| compound | space group | method | result |
|---|---|---|---|
| CsPbVI6 | P1 | r2SCAN+U+rVV10 | paramagnetic Curie–Weiss temperature 3.5 K |
| MgMnPt6 | P4/mmm | DFT (r2SCAN) | plasma frequency ω_p 5.72 eV; rms band velocity at the Fermi level 4.94 ×10⁵ m/s; ρ_0λ product 8.05 ×10⁻¹⁶ Ω m²; minimum plasma frequency 5.62 eV; maximum plasma frequency 5.78 eV; resistivity × MFP along the best axis 7.98 ×10⁻¹⁶ Ω m² |
| NaNpSnBr6 | P-31c | r2SCAN+U | mean Na Bader volume 9.7 Å³; mean Np Bader volume 22.3 Å³; mean Sn Bader volume 24.3 Å³; mean Br Bader volume 41.4 Å³ |
| Na3DyBi2S6 | C2/m | DFT (r2SCAN) | mean atomic volume 23.5 Å3/atom |
| AgReCl6 | R-3 | DFT (r2SCAN) | silver site moment -0.03 μB; rhenium site moment 1.28 μB |
| Mg30NiAlO32 | P4/mmm | r2SCAN+U | effective density of states for holes at T = 300 K 8.2e+20 per cm³; E(VB) − E(VB−1) in the spin channel of the valence-band maximum 1.06 eV; ΔE to VB top of opposite spin 1.00 eV |
| C8H16Cl2O2Pt | C2/c | hybrid DFT (HSE06) | calculated minimum direct energy gap 4.36 eV; calculated energy gap including spin-orbit interaction 4.11 eV; calculated minimum vertical band gap in the presence of SOC 4.14 eV |
| Tl3I2Br | Immm | r2SCAN+rVV10 | electron DOS mass m_de 0.78 m₀; CB effective density of states at 300 K 1.7e+19 per cm³; energy separation to the next conduction band 0.91 eV; hole effective mass 0.41 m₀; valence-band density-of-states effective mass 0.82 m₀; effective density of states for holes at T = 300 K 1.9e+19 per cm³ |